CsErSiS4 (P212121) by HSEsol -> density 4.18 g/cm³, energy above competing phases -43 meV/atom; vs experiment: CsErSiS4 (phase not stated): density = 4.085 g/cm³ (X-ray density, orthorhombic)
tetragonal La4SnTe3 (I4/mmm) by r²SCAN+rVV10 -> density 6.41 g/cm³, energy above competing phases -3 meV/atom, cohesive energy 5.16 eV/atom, states at Fermi level 0.45 per eV per atom
rhombohedral Rb2HfTe3O12 (R-3m) by r2SCAN -> density 5.64 g/cm³, energy above competing phases -96 meV/atom, cohesive energy 4.49 eV/atom
monoclinic ordered Sc0.25Al0.75N (Cm) by r2SCAN -> density 3.33 g/cm³, energy above competing phases 157 meV/atom, cohesive energy 5.86 eV/atom
Heusler Co2FeGe (Fm-3m) by r2SCAN -> density 8.82 g/cm³, energy above competing phases -23 meV/atom, cohesive energy 4.70 eV/atom, states at Fermi level 0.15 per eV per atom
cubic PtGe2 (platinum digermanide) (Fm-3m) by r2SCAN -> density 10.38 g/cm³, energy above competing phases 67 meV/atom, cohesive energy 4.75 eV/atom, states at Fermi level 0.37 per eV per atom
rhombohedral Sn5SbTe4 (R-3m) by r²SCAN+rVV10 -> density 6.58 g/cm³, energy above competing phases 15 meV/atom, cohesive energy 3.20 eV/atom, states at Fermi level 0.36 per eV per atom
rhombohedral ordered Ga0.5Al0.5Sb (R3m) by r2SCAN -> density 4.84 g/cm³, energy above competing phases 2 meV/atom, cohesive energy 3.13 eV/atom
rhombohedral Sm2Cr2Fe15 (R-3m) by r2SCAN -> density 7.79 g/cm³, energy above competing phases 106 meV/atom, states at Fermi level 0.61 per eV per atom
Mg2HgTe3 (Imm2) by r2SCAN -> density 5.10 g/cm³, energy above competing phases 12 meV/atom, cohesive energy 2.55 eV/atom
tetragonal CaSc2Pt3 (P4/mmm) by r2SCAN -> density 10.52 g/cm³, energy above competing phases -3 meV/atom, cohesive energy 5.75 eV/atom, states at Fermi level 0.50 per eV per atom
monoclinic CaLaMnNbO6 (P2_1) by r²SCAN+U -> density 5.47 g/cm³, energy above competing phases -20 meV/atom
YCo2B2 (I4/mmm) by r2SCAN -> density 6.45 g/cm³, energy above competing phases -48 meV/atom, cohesive energy 5.70 eV/atom, states at Fermi level 0.30 per eV per atom
tetragonal Zr2TiO6 (P4_2/mnm) by r2SCAN -> density 5.02 g/cm³, energy above competing phases 66 meV/atom, cohesive energy 7.20 eV/atom
rhombohedral Zr3Co8Cu (R3m) by r2SCAN -> density 8.37 g/cm³, energy above competing phases 47 meV/atom, cohesive energy 5.07 eV/atom, states at Fermi level 0.97 per eV per atom
Co5Ga (P-62m) by r2SCAN -> density 9.07 g/cm³, energy above competing phases 44 meV/atom, cohesive energy 4.43 eV/atom, states at Fermi level 0.48 per eV per atom